Crystal & Symmetry & Functional & Remark & K0 [GPa] \\
\hline
HfIrCuAl & F-43m & GGA-PBEsol & - & 187 \\
YTiCu2Pd4 & Pmm2 & SevenNet-l3i5 (machine-learned potential) & doubtful: it relaxed to a cell whose proportions differ from the given one's by over 8% & 124 \\
MoW5Ir4Ni2 & Cm & MACE-MPA-0 (machine-learned potential) & - & 310 \\
Y2Pt6P & R-3m & GGA-PBEsol & - & 195 \\
TiNb5Rh4Cu4Al2 & Fmm2 & PET-OMAD-S (machine-learned potential) & - & 172 \\
Na2BeGeCl6 & R3 & MACE-MPA-0 (machine-learned potential) & - & 14 \\
TiIr2RhAl4 & R-3m & GGA-PBEsol & not the ground state & 196 \\
Mg2Al3B10 & P6/mmm & GGA-PBEsol & - & 179 \\
Ti2MoFe & P4/mmm & PET-OMat-S (machine-learned potential) & - & 174 \\
Zr4TiPt & Amm2 & PET-OMat-S (machine-learned potential) & - & 105 \\
Ti2NbSi6 & C222 & GGA-PBEsol & - & 166 \\
Bi2AsS & R-3m & PET-OMat-S (machine-learned potential) & - & 58 \\
Ag6InAl & R-3 & GGA-PBEsol & - & 98 \\
NaBaBO3 & C2/m & SevenNet-l3i5 (machine-learned potential) & - & 64 \\
Zr2VMnGe2 & P-4m2 & PET-OMat-S (machine-learned potential) & - & 136 \\
InAl2Ga3Se5S & Cm & PET-OMAD-S+D3(BJ) (machine-learned potential) & - & 38 \\
TiPdAl & P63/mmc & EAM (force field) & - & 93 \\
PdNiAuIn2 & P3m1 & GGA-PBEsol & - & 123 \\
Ti2In & P63/mmc & GGA-PBEsol & - & 116 \\
Fe4Pt5Ni4 & I4/m & EAM (force field) & - & 194 \\
Ga4Al2P3Sb3 & Cm & GGA-PBEsol & - & 65 \\
AuSn2Sb & R3m & MACE-MPA-0 (machine-learned potential) & - & 50 \\
MgScPd4Sn2 & R-3m & PET-OMat-S (machine-learned potential) & - & 114 \\
Zr4CN3 & P-3m1 & PET-OMat-S (machine-learned potential) & - & 227 \\
Ta2Nb4VN7 & P-6m2 & SevenNet-0 (machine-learned potential) & - & 326 \\
Mg4IrNiIn2 & P-6m2 & GGA-PBEsol & - & 83 \\
TaNiPdAu & F222 & SevenNet-0 (machine-learned potential) & doubtful: it relaxed to a cell whose proportions differ from the given one's by over 8% & 206 \\
CoPtB2 & C2/m & GGA-PBEsol & - & 301 \\
MoW2Mn6Si3 & C2/m & PET-OMat-S (machine-learned potential) & - & 267 \\
Y3NiZn2Al3 & P-62m & GGA-PBEsol & - & 84 \\
Hf4Ir3RhCo4Ga4 & P-43m & PET-OMat-S (machine-learned potential) & - & 183 \\
In2Sb4Te9 & Cm & MACE-MPA-0+D3(BJ) (machine-learned potential) & - & 34 \\